Computed values

crystal	space group	functional	remark	energy of mixing from Li2MnBr2Cl2 and Na2MnBr2Cl2 in the Pmm2 structure [meV/atom]
NaLiMnBr$_2$Cl$_2$	Pm	SCAN	doubtful: it includes the strain energy of another functional's geometry	-1.748